Within HSE03, Zr3Ge2 (space group P4/mbm) is found to have a mean density of states in a window of roughly ±0.4 eV centred on EF of 0.625 states/eV per atom.

Within DFT-HSE06, the Sc3AuGa2 (1 1 0) surface (space group P4/mmm) (thickness t = 4.8 Å) is found to have a calculated E_gap of 0.0 eV.

The Cl_N defect (site 1 of 4) in ZrTi6N7 (space group I4/mmm) (14.3% Cl-doped) was studied in MVS, where its mean density of states in a window of roughly ±0.4 eV centred on EF equals 0.426 states/eV per atom.

Within HISS, the rocksalt thorium nitride (0 0 1) surface (thickness t = 12.8 Å) is found to have a calculated E_gap of 0.0 eV.